Simulation summary

* Al₂Cu (No. 140), substitutional-interstitial Mn-F pair (Mn on the Cu site), θ phase structure, 96-site supercell, 4.24 Å apart, sharing no host neighbours, F beside 2 Al: r2SCAN meta-GGA (remark: the functionals find different magnetic states) Mn magnetic moment 2.73 μ_B, F magnetic moment 0.00 μ_B
* wurtzite AlN, Ru incorporated on the Al sublattice (Ru_Al), charge -2, spin 3/2, about C3v symmetry, nucleus: Ru with 4 N at 2.16 to 2.21 Å, part of the defect and with the most spin: PBEsol on HSE06 geometries (remark: transition-metal guests' couplings missed their lab check; the orbital term is left out, and may be large) isotropic HFCC of ¹⁰¹Ru 25.7 MHz, b(¹⁰¹Ru) [A∥ = a + 2b] -2.82 MHz
* TiSi2 (Fddd), free-standing 1.24 nm thick (111) film, with a the shortest axis and c the longest, 20 atomic layers, both faces Si-terminated and cut 0.28 Å above the next Si layer, with 4.4 Cl atoms/nm² adsorbed in an ordered layer on the top face, 300 K, current along [10-1]: r2SCAN meta-GGA (remark: not checked against measurements) Sharvin conductance per unit width with E_F shifted by -0.2 eV 6.17 G₀/nm, Sharvin conductance per unit width with E_F shifted by -0.1 eV 5.96 G₀/nm, Sharvin conductance per unit width with E_F shifted by +0.1 eV 5.74 G₀/nm, Sharvin conductance per unit width with E_F shifted by +0.2 eV 5.74 G₀/nm
* MoC (P-6m2), Ga migration by the vacancy mechanism, on C's site, paired with a vacancy of C: r2SCAN meta-GGA q_Bader(Ga) at the transition state -0.25 e, μ(Ga) at the transition state 0 μ_B, saddle-point relaxation volume 12.9 Å3, shortest Ga–Mo separation in the transition-state geometry 2.32 angstrom, shortest Ga–C separation in the transition-state geometry 2.84 angstrom
* the reaction H2O* → OH* + H* on Ru(0001) precovered with 1.3 dmpd per nm², 1.59 nm² cell, dmpd: 2,4-dimethylpentadienyl: RPBE//rev-vdW-DF2 (remark: not checked against measurements) ΔE_rxn (species adsorbed separately) -0.22 eV
* cyclo[C(CH₂CH₃)(SiH)CHCHCHCH]* → EtCp* + SiH* on Co/Si-terminated CoSi₂(110): harmonic transition-state theory on optB88-vdW//rev-vdW-DF2 (remark: the same calculation in rev-vdW-DF2 missed its lab check on barriers) log10(k_f/s⁻¹) at 200 °C 6.2, log10(k_f/s⁻¹) at 300 °C 7.5, log10(k_f/s⁻¹) at 400 °C 8.5, base-10 logarithm of the per-site reverse rate constant in s⁻¹ at 300 °C and unit coverages 4.7
* amorphous In-Zn oxide (In:Zn = 1:3), In atom (bonded to 6 O; 4.00 Å from the defect) at an O vacancy with one H 3.2 Å away (charge -1; as H on metal; the missing O was bonded to 4 Zn; the metals nearest to the vacant site are Zn at 1.5 Å, Zn at 1.6 Å, Zn at 2.0 Å, Zn at 2.7 Å and Zn at 3.2 Å): LAK on r2SCAN geometries (remark: such values missed their lab check, which had only other elements; a learned potential made the glass; it may ionize in a larger cell; metals trap two of the electrons, and in HSE06 such forms are almost never as stable as charge +1) ¹¹⁵In nuclear quadrupole coupling constant (C_Q) -153 MHz
* wurtzite GaN with Mg on 16.7% of the cation sites and Si on 16.7% of the cation sites, (0001) film at +2% biaxial strain, one quasi-random Ga32Mg8Si8N48 cell, uniform polarization reversal through the layered hexagonal structure: r2SCAN+rVV10 (remark: this method missed its lab check; real films switch at far lower fields) E_c (intrinsic, max. path slope, forward) 35.5 MV/cm, E_c,int from the path's maximum slope, backward direction 36.0 MV/cm
* amorphous oxide of Ga and Zn in the atomic ratio 5:1, 12 O atoms (those within 4 Å of the defect) at an O vacancy holding one H (charge +1; as H on metal; the missing O was bonded to 3 Ga; nearest metals Ga at 1.8 Å, Ga at 2.3 Å, Ga at 3.1 Å, Zn at 3.1 Å and Ga at 3.5 Å): r2SCAN meta-GGA (remark: not checked against measurements; a learned potential made the glass; without the cell's charged background, about 0.2 eV higher per unit of positive charge) initial-state ⟨E_B(defect) − E_B(no defect)⟩ for the O 1s level of the same atoms 0.15 eV
* amorphous In-Ga oxide (In:Ga = 2:1), In atom (bonded to 6 O at 2.06 to 2.36 Å), defect-free, quenched sample 3: HSE06 on r2SCAN geometries (remark: such values missed their lab check, which had only other elements; a learned potential made the glass) ¹¹⁵In nuclear quadrupole coupling constant (C_Q) 321 MHz
* bixbyite In2O3 (Ia-3), Rh on In's site, on the In site with 6 O neighbours at a mean 2.18 Å, net spin 2 μB at charge +2 and 1 μB at charge +1: HSE06 hybrid DFT (remark: the carrier changes its orbital on the way; such barriers missed their lab check, and real ones can be far lower) Marcus electron-capture barrier, q = +2 0.63 eV
* bare Ge(100) in the p(2×2) buckled-dimer reconstruction, adsorbed product of the step Si2Cl6 → SiCl3* + SiCl3* (SiCl3 = trichlorosilyl), coverage 0.78 per nm²: r2SCAN on r2SCAN+rVV10 geometries (remark: the product may have lower forms) adsorbate-induced vacuum level shift relative to the adsorbate-free surface 0.33 eV
* the reaction HCOOH* → CHOH* + O* on Rh(211) precovered with 1.7 (Cp) per nm², 1.78 nm² cell: rev-vdW-DF2 (remark: this method missed its lab check on clean surfaces' barriers; the barrier may be too high, as the path starts above the reactants' lowest state; the search may have missed a lower arrangement of the layer; the clean surface's cell may differ in width) TS energy shift, covered minus clean surface, gas-referenced 0.24 eV
* amorphous In-Ga-Zn oxide (In:Ga:Zn = 2:3:1), Ga atom (bonded to 4 O; 3.64 Å from the defect) at an O vacancy (charge 0; the missing O was bonded to 1 In and 2 Ga; nearest metals In at 1.6 Å, Ga at 1.8 Å, Ga at 2.1 Å, In at 2.9 Å and In at 3.6 Å): LAK on r2SCAN geometries (remark: such values missed their lab check; a learned potential made the glass) ⁷¹Ga quadrupolar coupling constant C_Q -14.9 MHz
* AlRu (No. 221), Bi diffusion via vacancies, on Ru's site, paired with a vacancy of Ru: r2SCAN meta-GGA net atomic charge of Bi from Bader analysis, lowest-energy state -0.63 e, μ(Bi) in the lowest-energy state 0 μ_B, defect relaxation volume in the ground state 11.9 Å3, d_min(Bi-Al) in the lowest-energy configuration 2.80 angstrom, d_min(Bi-Ru) in the lowest-energy configuration 2.84 angstrom
* O_i near the a-ZrO₂/a-Al₂O₃ interface, 2.7 Å into the amorphous ZrO2 from interface 1, bonded to 1 Al + 1 O at charge +2, bonded to 3 Al at charge -2: HSE06 hybrid DFT (remark: one site in one model; the glass itself may hold the carrier; includes a wider rearrangement of the stack; the defect moves or rebonds away from this site; its depth differs with its charge; this method missed its lab check; includes rebonding) charge transition level above the a-ZrO₂ VBM for +2 → +1, at the fixed geometry of the initial charge state 4.97 eV, relaxation energy after the vertical transition from charge +2 to +1 4.56 eV, 1D configuration coordinate offset ΔQ, charge states +2/+1 9.1 amu^½ Å